DFT results

At the r2SCAN level, a Ga atom (bonded to 4 O; 2.57 Å from the defect) at an O vacancy (charge +2; the missing O was bonded to 2 Ga and 1 Zn; nearest metals Ga at 1.7 Å, Ga at 2.0 Å, Zn at 2.3 Å, Ga at 2.6 Å and Ga at 2.7 Å) in Ga-Zn-O in the amorphous phase (Ga:Zn at. ratio 1:1) (remark: such values missed their lab check; a learned potential made the glass; the sign means little, as η is near 1) shows a ⁷¹Ga quadrupole coupling C_Q (eQV_zz/h) of 27.5 MHz and a quadrupole asymmetry parameter η of 0.96. At the r²SCAN ΔSCF on r²SCAN+rVV10 geometries level, a Si atom (in Cl2HSi; bonded to H and 2 Cl, and to O of the surface) of reacted SiHCl3 (split into Cl2HSi (on O) and Cl (on Zn)) on wurtzite ZnO(10$\bar{1}$0) face after fluorination to 11.9 F atoms per nm² (coverage 0.75 per nm²) (remark: not checked against measurements; the surface is metastable, as it has a lower form; other products may be lower) shows a Si 2p3/2 BE relative to that of Si coordinated to H and 3 Cl in SiHCl$_3$ vapor of -0.04 eV, an initial-state contribution to the Si 2p3/2 core-level shift relative to Si bonded to H and 3 Cl in gaseous SiHCl$_3$ of 1.07 eV and a core-hole screening (final-state) term of the Si 2p3/2 shift relative to Si bonded to H and 3 Cl in gaseous SiHCl$_3$ of -1.11 eV.